DFT results

Formula; Symmetry; Method; Volume [Å³/atom]
TiPt2Cu intermetallic; I4/mmm, tetragonal; r2SCAN; 14.2